Simulation summary

DFT-PBEsol run on tetragonal Be2Ir (I4/mmm) finished: logarithmic average phonon frequency ω_log = 27.4 meV, defect-free London length λ_L = 39 nm, clean-limit coherence length = 3571 nm, λ_ep⟨(ħω)²⟩ = 628 meV²
a calculation of effective masses (r²SCAN on HSE06's structure, without spin-orbit coupling) run on monoclinic TaSbO4 (C2/c) finished: r2SCAN-calculated average m_h* = 0.88 mₑ, electron density-of-states effective mass = 3.92 mₑ, effective electron mass m_n* in the direction of lowest mass = 1.61 mₑ, electron effective mass in the heaviest direction = 2.79 mₑ, CB to CB+1 separation ΔE at the CBM k-point = 0.50 eV, m*_DOS,h = 1.46 mₑ
r²SCAN, for the best-conducting or the mean polarisation run on tetragonal Nb5Ba2O9 (P4/mmm) finished: ħω at interband Im ε = 1 (best-conducting or mean polarization) = 0.57 eV
DFT-HSE06 run on triclinic Ca2CN2F2 (P-1) finished: calculated VBM–CBM gap = 5.15 eV
DFT-r2SCAN run on tetragonal SnAl3Dy2La10 (P4/mmm) finished: cell volume per atom = 30.6 Å³ per atom
DFT-HSE06 run on triclinic Ca(ClO2)2 (calcium chlorite) (P-1) finished: calculated VBM–CBM gap = 4.28 eV
r²SCAN+rVV10 run on cubic Cs2PdCl6 (cesium hexachloropalladate) (Fm-3m) finished: cell volume per atom = 28.8 Å³ per atom
r²SCAN+U run on NaMnIO6 (P312) finished: crystal density = 4.46 g/cm^3, formation energy ΔE_cp relative to the most competing phases = -39 meV/atom
DFT-r2SCAN run on tetragonal ordered ZnTe0.5S0.5 (I-42d) (remark: without LO-TO splitting) finished: top zone-centre optical mode = 297 cm^-1
r²SCAN+D3 run on BeCH4Cl2 (Ama2) finished: cell volume per atom = 14.0 Å³ per atom
DFT-r2SCAN run on monoclinic CsWO4H (P21) finished: crystal density = 5.81 g/cm^3, formation energy ΔE_cp relative to the most competing phases = 93 meV/atom, cohesive energy of the solid = 5.20 eV/atom
DFT-r2SCAN run on orthorhombic AlMgGe (Pnma) finished: cell volume per atom = 18.4 Å³ per atom
r²SCAN+rVV10 run on Rb2CdSnTe4 (I-42m) finished: crystal density = 5.28 g/cm^3, formation energy ΔE_cp relative to the most competing phases = -34 meV/atom, cohesive energy of the solid = 2.86 eV/atom
DFT-r2SCAN run on orthorhombic BeLa2O4 (Pnma) finished: total magnetic moment per atom = 0.00 μB/atom
DFT-r2SCAN run on tetragonal NiFeMn4 (P4/mmm) finished: maximum on-site magnetic moment = 3.65 μB, μ_0M_s = 0.12 T, absolute spin polarisation at the Fermi level = 19 %, energy of the lowest non-ferromagnetic order relative to the ferromagnetic state = -158 meV per magnetic atom
DD-r²SCANH with spin-orbit coupling run on tetragonal lead(II) titanate (P4mm) finished: DD-r²SCANH direct–fundamental gap difference E_g,dir − E_g = 0.80 eV